{"compound": "P63mc AlN(11-20) on F-43m AlP(110)", "method": "r²SCAN+rVV10", "separation work [J/m^2]": 1.43, "minimum interfacial distance [Å]": 1.85, "dipole-induced potential shift at the interface [eV]": -1.02}
{"compound": "junction between PbHfO3 and BiScO3 on BaSnO3(001)", "method": "a dielectric-dependent hybrid with spin–orbit coupling", "remark": "this method failed a lab check: barrier for electrons", "conduction band offset (BiScO3 relative to PbHfO3) [eV]": -0.090}